Calculated properties

When NaLiGa2Te4 [I-4] is calculated with r2SCANh, the ΔH_f is -0.75 eV atom⁻¹.

We ran r2SCAN+rVV10 on Pr₂B₄O₈ICl [P1̄] and found that its ΔH_f is -2.85 eV atom⁻¹.